{"formula": "wurtzite GaN", "sg": "P63mc", "case": "interstitial Ta, in its lowest form at each charge", "xc": "r2SCAN", "remark": "the same atoms are lower as another defect; not checked against measurements", "(3+/2+) level relative to the valence band maximum [eV]": 1.70, "pressure coefficient of the energy separation from the VBM up to the (+3/+2) level [meV/GPa]": -3, "∂(E_CBM − ε(+3/+2))/∂P [meV/GPa]": 39}
{"formula": "B3-type GaN with cation-site occupancies of 25% Ca and 12.5% Ta", "case": "zero stress, one Ga30Ca12Ta6N48 special quasirandom structure (SQS)", "xc": "r²SCAN+rVV10", "effective coordination number of N": 3.3, "d_mean(N), bond length [Å]": 1.981}